Relaxed structures from a DFT study of Al on Ge's site at the perfect screw dislocation in Ge (Fd-3m)

They can include metastable forms and reference structures, such as a clean host or a free molecule. Learned potentials proposed many of the starting structures, and made any amorphous part.

The defect in the dipole's cell (AlGe575, charge -1), relaxed in r2SCAN:
576
Lattice="21.2816 -19.7002 2.0054 20.7081 19.7002 -2.014 0 0 16.0607" pbc="T T T"
Ge 30.173 10.252 -1.004
Ge 27.839 9.479 -0.776
Ge 13.869 6.904 -0.658
Ge 13.872 9.362 -0.723
Ge 25.519 6.201 -0.572
Ge 16.19 10.206 -0.582
Ge 23.176 10.287 -0.567
Ge 25.488 13.59 -0.607
Ge 18.557 6.138 -0.487
Ge 20.872 6.982 -0.477
Ge 20.859 9.442 -0.522
Ge 16.187 12.668 -0.548
Ge 23.166 12.748 -0.514
Ge 18.502 13.508 -0.471
Ge 18.591 3.68 -0.34
Ge 18.477 15.967 -0.334
Ge 20.782 16.823 -0.312
Ge 20.718 19.278 -0.056
Ge 14.191 -0.474 0.05
Ge 16.449 0.38 -0.032
Ge 40.813 0.405 0.003
Ge 5.838 0.472 0.085
Ge 30.056 0.539 0.281
Ge 25.757 -3.649 0.426
Ge 14.117 -2.938 0.374
Ge 5.715 2.921 0.373
Ge 36.07 3.622 0.398
Ge 33.756 2.756 0.522
Ge 28.077 -2.795 0.551
Ge 8.048 3.671 0.629
Ge 11.827 -6.295 0.747
Ge 11.838 -3.875 0.668
Ge 8.047 6.15 0.733
Ge 30.462 -6.971 0.874
Ge 31.357 6.98 0.876
Ge 10.361 9.42 1.012
Ge 31.365 9.438 0.951
Ge 9.474 -6.988 1.083
Ge 10.362 6.953 1.092
Ge 32.776 -6.165 1.231
Ge 29.01 6.29 1.211
Ge 12.697 10.195 1.238
Ge 32.771 -3.684 1.336
Ge 28.975 3.88 1.288
Ge 26.678 10.288 1.285
Ge 26.675 12.757 1.347
Ge 7.064 -2.775 1.439
Ge 12.755 2.798 1.405
Ge 15.053 6.107 1.399
Ge 17.363 9.402 1.443
Ge 24.35 9.47 1.423
Ge 15.012 13.484 1.448
Ge 22.046 6.165 1.538
Ge 17.374 6.942 1.493
Ge 24.361 7.011 1.456
Ge 19.681 10.244 1.485
Ge 19.669 12.702 1.531
Ge 21.982 13.547 1.519
Ge 4.75 -3.642 1.563
Ge 35.106 -2.938 1.59
Ge 26.723 2.911 1.562
Ge 15.074 3.645 1.552
Ge 10.754 -0.568 1.673
Ge 19.767 2.857 1.703
Ge 22.076 3.704 1.679
Ge 21.949 16.004 1.664
Ge 34.988 -0.488 1.878
Al 26.631 0.455 1.922
Ge 17.544 -0.451 2.037
Ge 24.378 -0.394 2.009
Ge 2.292 0.439 1.988
Ge 12.971 0.369 1.964
Ge 19.846 0.402 1.984
Ge 37.304 0.375 1.985
Ge 6.974 -0.34 2.115
Ge 20.039 -16.839 2.274
Ge 22.345 -15.983 2.297
Ge 22.236 -3.708 2.308
Ge 17.598 -2.908 2.279
Ge 22.321 -13.525 2.433
Ge 19.952 -7.006 2.441
Ge 15.291 -3.753 2.383
Ge 24.527 -2.832 2.355
Ge 37.255 2.824 2.355
Ge 4.544 3.741 2.387
Ge 17.654 -12.767 2.476
Ge 24.636 -12.683 2.511
Ge 17.646 -10.307 2.528
Ge 24.635 -10.222 2.545
Ge 19.963 -9.464 2.485
Ge 15.304 -6.21 2.523
Ge 22.263 -6.161 2.453
Ge 15.334 -13.609 2.568
Ge 26.957 -6.917 2.623
Ge 10.626 -2.893 2.614
Ge 12.989 -9.492 2.735
Ge 26.952 -9.376 2.687
Ge 12.992 -7.043 2.741
Ge 29.307 -3.648 2.693
Ge 32.535 3.631 2.658
Ge 29.296 -6.121 2.816
Ge 9.201 3.007 2.763
Ge 32.543 6.103 2.801
Ge 30.06 0.574 2.942
Ge 9.103 0.597 3.047
Ge 30.175 10.266 3.017
Ge 33.98 -7.051 3.236
Ge 8.3 -6.131 3.163
Ge 30.182 2.989 3.199
Ge 11.551 6.114 3.171
Ge 8.316 -3.656 3.283
Ge 11.554 3.643 3.315
Ge 27.844 7.018 3.283
Ge 13.865 9.399 3.3
Ge 27.844 9.478 3.273
Ge 31.618 -2.887 3.366
Ge 13.874 6.933 3.364
Ge 16.191 10.215 3.434
Ge 23.173 10.278 3.446
Ge 25.484 13.577 3.396
Ge 18.549 6.13 3.526
Ge 25.519 6.202 3.467
Ge 20.866 6.975 3.533
Ge 20.855 9.434 3.49
Ge 16.181 12.674 3.468
Ge 23.165 12.738 3.497
Ge 18.496 13.516 3.546
Ge 36.281 -3.757 3.593
Ge 3.545 -2.837 3.632
Ge 16.266 2.818 3.619
Ge 25.556 3.747 3.562
Ge 38.589 -2.912 3.696
Ge 23.25 2.886 3.706
Ge 18.58 3.669 3.67
Ge 18.47 15.977 3.686
Ge 20.776 16.827 3.709
Ge 38.536 -0.453 3.937
Ge 27.93 -0.41 3.861
Ge 3.379 -0.393 3.985
Ge 20.994 -0.418 4.035
Ge 16.31 0.371 3.99
Ge 23.273 0.425 3.987
Ge 33.97 0.369 4.014
Ge 40.837 0.402 3.99
Ge 20.695 19.281 3.989
Ge 13.991 -0.49 4.099
Ge 5.637 0.459 4.067
Ge 23.522 -16.807 4.276
Ge 18.861 -16.028 4.318
Ge 18.766 -3.731 4.306
Ge 21.071 -2.875 4.281
Ge 31.75 -0.557 4.298
Ge 18.789 -6.19 4.442
Ge 25.746 -3.639 4.421
Ge 14.114 -2.938 4.388
Ge 5.713 2.922 4.391
Ge 36.064 3.644 4.428
Ge 18.833 -13.567 4.461
Ge 25.808 -13.502 4.521
Ge 21.149 -12.72 4.452
Ge 21.141 -10.26 4.495
Ge 23.46 -9.416 4.538
Ge 16.476 -7.03 4.519
Ge 23.454 -6.955 4.485
Ge 14.162 -12.791 4.625
Ge 16.478 -9.49 4.553
Ge 25.773 -6.105 4.584
Ge 11.781 -3.688 4.644
Ge 28.073 -2.79 4.563
Ge 33.746 2.799 4.568
Ge 28.129 -12.686 4.695
Ge 14.164 -10.334 4.692
Ge 28.13 -10.228 4.71
Ge 11.782 -6.167 4.749
Ge 7.992 3.86 4.685
Ge 8.002 6.28 4.764
Ge 30.465 -6.985 4.894
Ge 31.354 6.946 4.879
Ge 30.459 -9.446 4.966
Ge 10.365 9.428 5.028
Ge 31.355 9.414 4.96
Ge 9.467 -6.968 5.111
Ge 10.358 6.967 5.1
Ge 32.821 -6.294 5.23
Ge 29.039 6.143 5.238
Ge 32.831 -3.873 5.308
Ge 29.04 3.662 5.336
Ge 12.694 10.212 5.283
Ge 26.659 10.315 5.299
Ge 7.075 -2.817 5.42
Ge 15.052 6.091 5.412
Ge 24.342 9.475 5.443
Ge 26.658 12.77 5.368
Ge 12.766 2.759 5.452
Ge 17.372 6.936 5.509
Ge 24.347 7.018 5.474
Ge 17.364 9.399 5.457
Ge 19.683 10.242 5.498
Ge 19.673 12.703 5.541
Ge 15.015 13.485 5.473
Ge 21.99 13.55 5.531
Ge 4.756 -3.663 5.564
Ge 35.11 -2.939 5.604
Ge 26.708 2.905 5.586
Ge 15.082 3.623 5.571
Ge 22.035 6.169 5.552
Ge 9.072 0.55 5.688
Ge 19.758 2.858 5.714
Ge 22.067 3.71 5.683
Ge 21.961 16.011 5.674
Ge 35.187 -0.476 5.928
Ge 26.856 0.452 5.887
Ge 17.528 -0.456 6.007
Ge 6.857 -0.389 5.979
Ge 24.521 -0.384 6
Ge 19.808 0.402 5.978
Ge 37.445 0.375 6.009
Ge 12.854 0.324 6.129
Ge 2.288 0.436 6.056
Ge 20.046 -16.844 6.284
Ge 22.352 -15.994 6.307
Ge 22.251 -3.686 6.324
Ge 17.587 -2.911 6.286
Ge 22.327 -13.534 6.447
Ge 15.283 -3.761 6.403
Ge 24.564 -2.831 6.374
Ge 37.277 2.82 6.359
Ge 4.541 3.741 6.4
Ge 17.657 -12.755 6.495
Ge 24.642 -12.691 6.526
Ge 17.652 -10.295 6.546
Ge 19.969 -9.452 6.503
Ge 19.962 -6.993 6.46
Ge 15.3 -6.219 6.531
Ge 22.278 -6.146 6.469
Ge 15.339 -13.595 6.596
Ge 24.634 -10.232 6.56
Ge 26.95 -6.951 6.63
Ge 9.202 2.874 6.63
Ge 12.977 -9.499 6.719
Ge 26.959 -9.416 6.695
Ge 12.979 -7.038 6.705
Ge 29.275 -3.673 6.686
Ge 32.504 3.634 6.707
Ge 29.277 -6.139 6.831
Ge 10.627 -3.021 6.777
Ge 32.522 6.11 6.827
Ge 31.717 -0.615 6.937
Ge 30.172 10.248 7.025
Ge 10.725 -0.612 7.062
Ge 8.278 -6.127 7.189
Ge 31.624 -3.025 7.233
Ge 11.53 6.107 7.177
Ge 27.834 7.024 7.246
Ge 33.975 -7.03 7.303
Ge 8.277 -3.657 7.332
Ge 11.513 3.634 7.298
Ge 13.872 9.362 7.307
Ge 27.837 9.476 7.255
Ge 30.192 2.871 7.37
Ge 13.868 6.904 7.372
Ge 16.19 10.206 7.448
Ge 25.487 13.591 7.424
Ge 18.555 6.139 7.544
Ge 25.522 6.188 7.464
Ge 20.858 9.442 7.509
Ge 23.175 10.29 7.465
Ge 16.187 12.667 7.483
Ge 23.165 12.75 7.518
Ge 36.278 -3.757 7.607
Ge 3.567 -2.841 7.637
Ge 16.284 2.826 7.646
Ge 25.541 3.728 7.595
Ge 20.87 6.982 7.553
Ge 18.502 13.508 7.559
Ge 38.583 -2.91 7.723
Ge 23.23 2.889 7.712
Ge 18.59 3.681 7.689
Ge 18.477 15.967 7.696
Ge 20.783 16.824 7.718
Ge 33.845 0.32 7.877
Ge 38.532 -0.456 8.005
Ge 3.52 -0.392 8.007
Ge 20.982 -0.42 8.011
Ge 27.846 -0.386 8.032
Ge 16.444 0.38 8.002
Ge 23.286 0.431 7.953
Ge 40.814 0.406 8.034
Ge 20.719 19.279 7.974
Ge 14.187 -0.475 8.083
Ge 5.838 0.471 8.115
Ge 23.515 -16.805 8.302
Ge 18.872 -16.021 8.328
Ge 18.758 -3.725 8.316
Ge 21.064 -2.874 8.291
Ge 30.067 0.547 8.316
Ge 25.753 -3.66 8.443
Ge 14.115 -2.939 8.405
Ge 5.715 2.92 8.404
Ge 36.071 3.623 8.429
Ge 18.841 -13.563 8.473
Ge 25.81 -13.501 8.546
Ge 21.154 -12.719 8.462
Ge 21.145 -10.26 8.508
Ge 16.467 -7.03 8.536
Ge 23.454 -6.958 8.501
Ge 18.782 -6.185 8.455
Ge 14.146 -12.777 8.644
Ge 16.473 -9.49 8.569
Ge 23.462 -9.417 8.551
Ge 25.774 -6.122 8.596
Ge 28.074 -2.815 8.591
Ge 33.756 2.756 8.552
Ge 14.146 -10.308 8.706
Ge 11.836 -3.877 8.698
Ge 8.048 3.67 8.659
Ge 28.124 -12.665 8.763
Ge 28.127 -10.211 8.757
Ge 11.826 -6.297 8.777
Ge 8.047 6.149 8.763
Ge 30.463 -6.975 8.907
Ge 31.349 6.967 8.907
Ge 30.465 -9.441 8.985
Ge 10.362 9.415 9.041
Ge 31.358 9.429 8.981
Ge 9.472 -6.99 9.114
Ge 10.363 6.949 9.122
Ge 28.995 6.274 9.242
Ge 32.777 -6.168 9.262
Ge 28.986 3.853 9.321
Ge 12.698 10.193 9.268
Ge 26.677 10.287 9.315
Ge 32.775 -3.688 9.366
Ge 12.754 2.798 9.436
Ge 15.052 6.108 9.43
Ge 26.674 12.756 9.377
Ge 7.064 -2.775 9.47
Ge 17.372 6.943 9.524
Ge 24.36 7.008 9.484
Ge 17.362 9.402 9.473
Ge 24.35 9.469 9.452
Ge 19.68 10.244 9.516
Ge 15.013 13.484 9.478
Ge 21.981 13.55 9.55
Ge 4.749 -3.641 9.594
Ge 35.108 -2.938 9.621
Ge 26.705 2.917 9.613
Ge 15.073 3.646 9.582
Ge 22.043 6.166 9.568
Ge 19.668 12.703 9.561
Ge 10.751 -0.568 9.703
Ge 19.764 2.857 9.733
Ge 22.072 3.705 9.708
Ge 21.949 16.006 9.695
Ge 34.983 -0.488 9.908
Ge 26.633 0.453 9.942
Ge 24.373 -0.395 10.029
Ge 2.293 0.44 10.018
Ge 12.967 0.369 9.995
Ge 19.845 0.403 10.015
Ge 37.302 0.374 10.015
Ge 17.542 -0.452 10.069
Ge 6.973 -0.34 10.146
Ge 20.04 -16.839 10.304
Ge 22.345 -15.983 10.327
Ge 22.239 -3.695 10.337
Ge 17.596 -2.91 10.31
Ge 15.289 -3.755 10.414
Ge 24.546 -2.841 10.383
Ge 37.255 2.824 10.385
Ge 4.544 3.741 10.418
Ge 22.321 -13.525 10.464
Ge 17.655 -12.765 10.506
Ge 24.636 -12.683 10.541
Ge 19.966 -9.459 10.515
Ge 19.957 -6.999 10.471
Ge 22.271 -6.153 10.482
Ge 15.335 -13.608 10.598
Ge 17.648 -10.303 10.559
Ge 24.635 -10.222 10.576
Ge 15.301 -6.212 10.554
Ge 10.625 -2.894 10.644
Ge 26.952 -9.378 10.718
Ge 26.956 -6.919 10.655
Ge 29.308 -3.652 10.729
Ge 32.544 3.637 10.69
Ge 12.984 -9.498 10.766
Ge 12.989 -7.047 10.772
Ge 29.296 -6.126 10.848
Ge 9.201 3.007 10.794
Ge 32.544 6.107 10.833
Ge 30.099 0.591 10.956
Ge 30.174 10.264 11.047
Ge 9.102 0.597 11.078
Ge 8.299 -6.132 11.193
Ge 30.192 3.001 11.245
Ge 11.551 6.113 11.202
Ge 33.981 -7.053 11.267
Ge 8.315 -3.657 11.313
Ge 11.554 3.642 11.346
Ge 27.845 7.016 11.316
Ge 13.865 9.399 11.331
Ge 27.844 9.477 11.302
Ge 31.62 -2.892 11.395
Ge 13.874 6.933 11.395
Ge 25.483 13.578 11.425
Ge 25.522 6.198 11.491
Ge 20.855 9.435 11.52
Ge 16.19 10.215 11.465
Ge 23.172 10.28 11.474
Ge 16.181 12.674 11.499
Ge 23.164 12.739 11.526
Ge 36.282 -3.758 11.624
Ge 16.265 2.818 11.649
Ge 25.546 3.74 11.622
Ge 18.548 6.13 11.555
Ge 20.865 6.975 11.564
Ge 18.496 13.517 11.577
Ge 38.589 -2.912 11.726
Ge 3.544 -2.836 11.662
Ge 23.239 2.892 11.741
Ge 18.579 3.67 11.701
Ge 18.47 15.977 11.716
Ge 20.775 16.828 11.739
Ge 27.969 -0.337 11.886
Ge 38.537 -0.453 11.966
Ge 3.379 -0.392 12.016
Ge 16.305 0.371 12.018
Ge 23.293 0.437 12.032
Ge 33.965 0.371 12.044
Ge 40.837 0.403 12.019
Ge 20.694 19.282 12.019
Ge 13.987 -0.49 12.129
Ge 21.008 -0.418 12.056
Ge 5.637 0.46 12.097
Ge 23.522 -16.807 12.306
Ge 18.861 -16.027 12.348
Ge 18.768 -3.729 12.335
Ge 21.074 -2.874 12.314
Ge 31.75 -0.568 12.338
Ge 14.113 -2.938 12.419
Ge 5.713 2.923 12.421
Ge 18.833 -13.567 12.492
Ge 21.15 -12.719 12.482
Ge 21.142 -10.258 12.525
Ge 16.477 -7.029 12.549
Ge 23.456 -6.951 12.517
Ge 18.791 -6.188 12.472
Ge 25.744 -3.635 12.461
Ge 36.064 3.644 12.459
Ge 25.808 -13.502 12.551
Ge 16.479 -9.489 12.583
Ge 23.461 -9.414 12.568
Ge 25.776 -6.104 12.616
Ge 28.062 -2.773 12.578
Ge 33.745 2.8 12.604
Ge 14.164 -12.789 12.655
Ge 28.129 -12.686 12.726
Ge 14.164 -10.333 12.723
Ge 28.13 -10.229 12.741
Ge 11.78 -3.689 12.674
Ge 7.992 3.86 12.715
Ge 11.781 -6.168 12.779
Ge 8.002 6.28 12.794
Ge 30.468 -6.991 12.923
Ge 31.355 6.949 12.912
Ge 30.461 -9.45 12.995
Ge 31.356 9.415 12.991
Ge 9.466 -6.969 13.14
Ge 10.358 6.967 13.131
Ge 10.365 9.428 13.059
Ge 32.821 -6.296 13.261
Ge 32.829 -3.876 13.342
Ge 29.041 6.147 13.273
Ge 12.694 10.213 13.314
Ge 26.66 10.316 13.329
Ge 29.042 3.667 13.381
Ge 15.052 6.091 13.442
Ge 26.658 12.771 13.396
Ge 7.074 -2.817 13.45
Ge 12.766 2.76 13.483
Ge 17.372 6.936 13.54
Ge 24.348 7.019 13.499
Ge 17.364 9.399 13.487
Ge 24.342 9.476 13.466
Ge 19.683 10.242 13.529
Ge 15.015 13.486 13.503
Ge 4.756 -3.662 13.594
Ge 35.109 -2.939 13.633
Ge 26.709 2.916 13.639
Ge 15.082 3.623 13.601
Ge 22.036 6.169 13.582
Ge 19.673 12.703 13.571
Ge 21.99 13.55 13.561
Ge 9.072 0.55 13.719
Ge 19.757 2.859 13.744
Ge 22.066 3.71 13.726
Ge 21.961 16.011 13.705
Ge 26.857 0.465 13.922
Ge 17.531 -0.456 14.029
Ge 35.188 -0.475 13.956
Ge 6.856 -0.388 14.01
Ge 24.524 -0.377 14.048
Ge 19.811 0.403 14
Ge 37.445 0.376 14.036
Ge 2.287 0.437 14.087
Ge 12.854 0.325 14.159
Ge 20.046 -16.843 14.314
Ge 22.352 -15.993 14.337
Ge 17.588 -2.91 14.316
Ge 15.284 -3.76 14.432
Ge 22.254 -3.682 14.359
Ge 24.566 -2.826 14.415
Ge 37.277 2.82 14.39
Ge 4.541 3.741 14.431
Ge 22.327 -13.533 14.477
Ge 17.658 -12.755 14.525
Ge 19.97 -9.451 14.533
Ge 19.964 -6.991 14.491
Ge 22.28 -6.143 14.501
Ge 15.339 -13.595 14.626
Ge 24.642 -12.69 14.556
Ge 17.652 -10.294 14.576
Ge 24.634 -10.231 14.59
Ge 15.301 -6.218 14.561
Ge 12.978 -9.497 14.749
Ge 26.959 -9.414 14.725
Ge 12.979 -7.037 14.735
Ge 26.952 -6.947 14.664
Ge 29.267 -3.669 14.714
Ge 9.203 2.874 14.66
Ge 32.5 3.636 14.741
Ge 10.628 -3.021 14.808
Ge 29.279 -6.136 14.852
Ge 32.525 6.112 14.859
Ge 31.721 -0.608 14.978
Ge 10.726 -0.612 15.092
Ge 8.279 -6.126 15.219
Ge 11.53 6.108 15.209
Ge 33.975 -7.03 15.335
Ge 31.618 -3.02 15.261
Ge 11.513 3.635 15.329
Ge 27.835 7.03 15.28
Ge 8.277 -3.657 15.362
Ge 30.192 2.873 15.416
Ge 36.277 -3.757 15.637
Ge 25.546 3.753 15.647
Ge 3.566 -2.841 15.668
Ge 16.285 2.826 15.676
Ge 23.24 2.886 15.748
Ge 38.582 -2.91 15.752
Ge 33.853 0.32 15.908
Ge 38.531 -0.456 16.034
Ge 3.52 -0.392 16.037
Ge 20.978 -0.417 16.034
Ge 23.277 0.426 16.007
Ge 27.836 -0.369 16.054
Ge 23.515 -16.805 16.333
Ge 18.76 -3.724 16.346
Ge 21.065 -2.872 16.325
Ge 18.872 -16.021 16.358
Ge 18.841 -13.564 16.503
Ge 21.154 -12.719 16.492
Ge 21.145 -10.261 16.538
Ge 23.455 -6.957 16.534
Ge 18.782 -6.185 16.486
Ge 25.81 -13.5 16.576
Ge 16.473 -9.489 16.599
Ge 23.462 -9.416 16.581
Ge 16.468 -7.029 16.565
Ge 25.774 -6.113 16.628
Ge 14.148 -12.775 16.674
Ge 14.147 -10.306 16.736
Ge 28.123 -12.663 16.793
Ge 28.126 -10.21 16.787
Ge 30.464 -9.438 17.013
